First-principles data

Ge13 Ir4 Y3 (space group Pm-3n) was studied in r2SCAN meta-GGA, where its calculated density equals 9.06 g/cm³.